Computed values

- Fe2TiO6 (space group P312), element: Fe: r2SCAN, calibrated isomer shift of ⁵⁷Fe 0.15 mm/s